Computed values

compound, symmetry, case, theory, result, observed
KBiHf₂O₆, "Amm2, No. 38", under 10 GPa, PBEsol, directionally averaged hole effective mass (harmonic mean) 1.650 m₀, -
tetragonal HfO₂, -, +2% (110) biaxial strain, HSE06@PBE, calculated band gap 6.44 eV, "unstrained HfO2 (monoclinic, P21/c): band gap = 5.7 eV"
Li₄Mn₃AlO₈, "C2, No. 5", -, PBE+U, max. atomic spin moment m_s 3.850 μB, -
PbGe, "I-4m2, No. 119", lattice parameters set to PbSn values, PBE, "near-Fermi-level density of states (DOS, window half-width ≈ 0.2 eV) 0.682 states/eV per atom; average v_F 9.900 10⁵ m/s", -